First-principles data

Within RPBE, Mn at the (10-11)[1-210] symmetric tilt grain boundary in hcp Ru (one solute atom per 0.66 nm²) (remark: the same calculation in r2SCAN missed its lab check) is found to have an E_seg,min (from a bulk Ru substitutional site, negative if bound) of -0.25 eV.
Within transition-state theory on ωB97M(2)//PBE0-D3(BJ), the gas-phase reaction WCl5 + SiH4 → WHCl4 + SiH3Cl (remark: not checked against measurements; spin-orbit coupling is treated only roughly) is found to have a log10 of the pseudo-first-order rate coefficient (s⁻¹) at 200 °C under 100 Pa of the co-reactant of -3.9, a log10 of the pseudo-first-order rate coefficient (s⁻¹) at 300 °C under 100 Pa of the co-reactant of -2.7 and a log10 of the pseudo-first-order rate coefficient (s⁻¹) at 400 °C under 100 Pa of the co-reactant of -1.9.
Within B3LYP-D4/C-PCM with 12 explicit outer waters, the aqueous species Fe(C3H3NS)(H2O)5³⁺ (octahedral, sextet, ligand bound by 1 ring N; ligand, in any protonation state: thiazole) is found to have a mean iron–ring nitrogen bond length of 2.127 Å, a mean Fe–O(aqua) distance of 2.044 Å, a number of hydrogen bonds donated to outer-sphere water molecules of 10 and a number of H-bonds accepted by the solute from the outer waters of 2.
Within one-shot HSE06 on r²SCAN+rVV10 orbitals and geometries, a substrate-free Hf0.5Zr0.5O2 film 16 cation layers thick, cut parallel to the (011) plane of the monoclinic P21/c crystal (plane-by-plane Hf/Zr ordering, uncovered surfaces) (remark: not checked against measurements) is found to have a surface energy γ (mean of both faces) of 1.5 J m-2 and an energy with respect to the bulk monoclinic (P21/c) phase of 226.5 meV per cation.
Within ωB97M-V//ωB97X-D3(BJ), gaseous GeCl(OH)3 (name: chlorotrihydroxygermane) is found to have a Cl(3p) character of the hole left by vertical ionisation of 67 %, an O(2p) character of the hole left by vertical ionisation of 32 % and a r_rms of the orbital vacated on vertical ionisation of 1.9 Å.
An O atom (bonded to 1 In, 1 Ga and 1 Zn; 2.78 Å from the defect) at an O vacancy holding two H (charge 0; as two H on metals; the missing O was bonded to 3 In; nearest metals In at 2.0 Å, In at 2.2 Å, In at 2.5 Å, Zn at 2.6 Å and In at 3.6 Å) in amorphous oxide with a metal composition of In:Ga:Zn = 3:1:1 was studied in DFT (r2SCAN) (remark: not checked against measurements; a learned potential made the glass; with the core hole its sign may differ), where its initial-state oxygen 1s core-electron binding energy minus its mean value in the film without defects equals -0.78 eV and its initial-state ΔBE(O 1s) vs. the same atom without the defect equals 0.00 eV.
Within LAK on r²SCAN geometries, an In atom (neighbours O at 2.03, 2.09, 2.12, 2.24 and 2.26 Å; nearest metal Zn at 3.01 Å; 3.2 Å from the defect) at interstitial H (charge 0; as H on metal; nearest metals Zn at 1.8 Å, Zn at 2.0 Å, In at 2.3 Å, In at 3.0 Å and Zn at 3.1 Å) in amorphous In-Zn oxide (In:Zn = 1:3) (remark: a learned potential made the glass; the structure isn't a minimum in HSE06; this form is never the stable one in HSE06) is found to have a s contribution to the local spin moment in the PAW sphere of -0.002 electrons, an α minus β p-electron population in the atom's PAW sphere of -0.002 electrons and a d-orbital spin population in the atom's PAW sphere of 0.000 electrons.
Within transition-state theory on r²SCAN+rVV10, one Ne atom in non-crystalline Al2O3 (at the migration bottleneck of one glass model, inside a ring with 4 Al and 4 O members, centred 1.62 Å from the nearest atom before gas insertion, tightest contact 2.19 Å from guest Ne to host O) (remark: not checked against measurements; a learned potential made the glass; bonds of the glass change; uncertain by an order of magnitude or more; a real film may be far more permeable) is found to have a decimal logarithm of the permeability P (mol m⁻¹ s⁻¹ Pa⁻¹) of that simulation cell in the dilute-gas limit at 25 °C of -62.2, a decimal logarithm of the permeability P (mol m⁻¹ s⁻¹ Pa⁻¹) of that simulation cell in the dilute-gas limit at 200 °C of -44.4 and a decimal logarithm of the permeability P (mol m⁻¹ s⁻¹ Pa⁻¹) of that simulation cell in the dilute-gas limit at 400 °C of -35.3.
Within r²SCAN+rVV10, a ferroelectric Pca2_1 Hf0.5Zr0.5O2(001) film sandwiched between Mo(110) electrodes under short-circuit conditions (8 cation planes thick, ordered alloy, bcc Mo strained to fit the film, abrupt single-domain model, polarization counted from cubic fluorite, with 1/2 O added and 1/2 H added for each outermost cation at its top interface, polarized toward the top interface, at the interface that the polarization points toward) (remark: not checked against measurements) is found to have an interlayer spacing between the last cation layer of the film and the first electrode layer of 2.70 Å, an out-of-plane buckling of the electrode's atomic layer adjacent to the film of 0.44 Å, an areal Bader charge density of the nearer half of the electrode of 5.06 e/nm², an average Bader charge of the film's outermost H atoms of -0.51 e, an average Bader charge of the film's outermost O atoms of -1.25 e and a largest outward offset of the film's H from its terminal cation layer of 1.52 Å.
Within DFT (r2SCAN), an added chlorine atom in amorphous MoN (mean of the supercells, without zero-point correction) (remark: not checked against measurements; a site's energy may be too low, if the glass itself settled; a most stable site has a host atom moved to another place, and a lower one may have been missed; the glass itself settled at a site, which makes this unsure; a learned potential made the glass) is found to have an E_sol (most stable site, per atom, vs. Cl2 gas) of -0.94 eV.
Within RPBE//r²SCAN+rVV10, the reaction SiH4(g) → SiH3* + H* (dissociative adsorption; SiH3 goes to the As atom and H to the Ga atom) at two top atoms that surface each other across a trough (bare Ga and bare As) on bare GaAs(110) surface (lateral cell area of 1.35 nm²) (remark: r2SCAN+rVV10 missed its lab check on barriers) is found to have a ΔE‡ (from the adsorbed state) of 0.85 eV, a transition state energy with respect to the isolated reactants of 1.01 eV, a backward reaction barrier of 0.63 eV and an effective energy barrier (largest climb from any state to any later state on the path) of 1.01 eV.
Within ωB97X-D3(BJ), gaseous RuHF (name: fluorohydridoruthenium) (remark: a ground state's spin is unsure) is found to have a d(Ru–H) of 1.679 Å, a d(Ru–F) of 1.905 Å and a F-Ru-H bond angle of 158 degrees.
a polar o-phase (Pca21) ZrO2 (100) film with 6 layers of metal ions and vacuum on both sides (polarization along c, H2O adsorbed on both sides, 4 per side per 26 Å² surface cell) was studied in r²SCAN on r²SCAN+rVV10 geometries (remark: not checked against measurements; some molecules are loosely bound and turn easily; sensitive to the arrangement of H), where its magnitude of the vacuum potential step across the slab equals 1.56 eV.
Within DFT (LDA), ZrO2 (polar orthorhombic Pca2₁) doped with Mg on 3.12% of the cation sublattice and charge-balanced by vacancies on 1.56% of O sites (Zr31MgO63 SQS supercell, one configuration, matched to the polar phase's (111) plane at +3% biaxial strain, own lowest-energy orientation) (remark: not checked against measurements; the polar phase is strongly distorted; the best-oriented polar phase is strongly distorted) is found to have a film energy relative to the polar orthorhombic phase (Pca2_1) film of 0.0 meV per formula unit.
Within DFT-PBEsol, the band of the bend of GeH bonded to three Si (mixed with the bend of GeH bonded to Ge and two Si; 2 modes per cell) at the reacting site before the step Si-H* + MoO2Cl2 → Si-MoO2Cl* + HCl on (2×1)-reconstructed Si0.5Ge0.5(100) surface with each dimer atom capped by a single H (A_cell = 1.2 nm²) (remark: not checked against measurements; one random arrangement of the alloy) is found to have a surface-normal component of the infrared intensity per cell of 0.2 km/mol.
the Cl⁻ + SnCl2(OH)⁺ ion-pair channel of gas-phase SnCl3(OH) under electron impact was studied in PBE0-D3(BJ)//ωB97X-D3(BJ) (remark: not checked against measurements), where its E_th (thermochemical, 0 K) equals 8.51 eV.